| Compound | Symmetry | System | Functional | Remark | Result |
|---|---|---|---|---|---|
| cubic metallic rhodium | Fm-3m | substitutional Ca solute on the Rh site at a coherent (111) twin boundary | r²SCAN | not checked against measurements | segregation energy at the site closest to the fault plane (negative = bound) -0.087 eV; segregation energy at the lowest-energy site near the fault (negative = bound) -0.123 eV |
| clean (111) surface of copper | - | C atom (in C3H7Cl2Si; bonded to 3 H and C) of reacted Si(nPr)Cl3 (split into C3H7Cl2Si (on Cu) and Cl (on Cu)), coverage 1.14 per nm² | PBEsol ΔSCF on r2SCAN+rVV10 geometries | not checked against measurements; other products may be lower; the hole is probably overscreened in this small cell; a charge-transfer final state, so the main line may lie higher | core-level C 1s binding-energy shift (relative to C bonded to 3 H and C in gaseous Si(nPr)Cl3, after adding the adsorbate-free surface's work function) -1.43 eV |
| hydrolytic scission of the Si–N linkage of SiF3-NHSiH3, a molecular model of silicon nitride, facilitated by 1,2-diaminoethane in aqueous medium | - | 3 further explicit waters, etchant at 1 mol/L, associative path | LC-ωPBE-D3(BJ)/SMD//B3LYP-D4 | this method missed its lab check; the change with temperature is unreliable; another path, with a much lower barrier, may be taken instead; ωB97M-V's Si-N barriers are far below those from measured etch rates | log₁₀(k_TST/s⁻¹) per bond (80 °C, [etchant] = 1 M) 5.8 |
| α-cristobalite SiO2 (101) with silanol number αOH = 4.9 nm⁻² (single silanols) | - | Si atom (in C2H7O3Si; bonded to 3 O, and to O of the surface) of the adsorbed product of the step O-Si(nPr)(OMe)2* + H2O → O-Si(OH)(OMe)2* + C3H8 (earlier: Si(nPr)(OMe)3 binds at O-H and loses OMe as MeOH), coverage 0.61 per nm² | r2SCAN ΔSCF on r2SCAN+rVV10 geometries | not checked against measurements; the product may have lower forms | core-level Si 2p3/2 binding-energy shift (relative to Si bonded to 3 O and C in gaseous Si(nPr)(OMe)3) 1.23 eV; initial-state part of the Si 2p3/2 shift (relative to Si bonded to 3 O and C in gaseous Si(nPr)(OMe)3) 1.55 eV; final-state (screening) part of the Si 2p3/2 shift (relative to Si bonded to 3 O and C in gaseous Si(nPr)(OMe)3) -0.32 eV |
| monoclinic indium gallium zinc oxide | P2/m | Be diffusing interstitially, with its cations ordered, path: the lowest for long-range travel along one line, charge +2 | HSE06 | a rival form or path lies close; not checked against measurements | ΔVm (> 0 if the migration barrier rises under compression) 2.7 Å3; ∂Em/∂ε_biax in the (001) plane, tensile strain positive -138 meV/%; strain derivative of the migration barrier for uniaxial stress along [100] (tensile strain positive) -47 meV/% |
| (0001) face of bare ruthenium | - | ordered monolayer of the alcohol C12H26O (R-OH → RO* + ½ H2, R = dodecyl), 4.54 molecules per nm², 2 per cell | rev-vdW-DF2 | this kind of calculation missed its lab check; such changes were mostly too negative | work function change upon coating -2.06 eV |
| gas-phase reaction Hf(NMe2)4 → Hf(NMe2)3 + NMe2 | - | - | ωB97M(2)//PBE0-D3(BJ) | not checked against measurements | BDE_298 398.0 kJ/mol |
| bare C54-phase TiSi2(001) | - | reaction Mo(cht)(CO)3 → C10H7MoO3* + H* (by C-H scission; Mo(cht)(CO)3 = tricarbonyl(cycloheptatriene)molybdenum), 1.57 nm² cell | optB88-vdW//r2SCAN+rVV10 | r2SCAN+rVV10 missed its lab check on barriers; a lower path may exist; other bonds change too; the slab has a lower form | TS energy relative to separated reactants -1.73 eV; highest barrier measured from an on-path minimum 1.18 eV |